crystal; system; theory; remark; binding energy Eb of the gallium 2p3/2 level with respect to the vacuum level of the surface without adsorbates (calibrated to one measured line) [eV]
pristine GaN (10-10) facet; "surface Ga atom (bonded to 3 N, and to C of the adsorbate; level with the adsorbate-free surface's top heavy atom; one of 2 alike) beside intact adsorbed MgCp2, θ = 1.01 nm⁻²"; r2SCAN ΔSCF on r2SCAN+rVV10 geometries; "its lab check passed, but had no case like this; partly dissociated, with a bond stretched by over 18%; its calibration, in a metal, may not carry over"; 1121.72
clean β-Ga2O3(010) surface; "surface Ga atom (bonded to 3 O, and to N of the adsorbate; 0.2 Å below the adsorbate-free surface's top heavy atom; one of 3 alike) beside intact adsorbed HfCp(NMe2)3, θ = 0.73 nm⁻²"; r2SCAN ΔSCF on r2SCAN+rVV10 geometries; "its lab check passed, but had no case like this; the surface is metastable, as it has a lower form; partly dissociated, with a bond stretched by over 18%; its calibration, in a metal, may not carry over; a bond of the surface opens"; 1122.99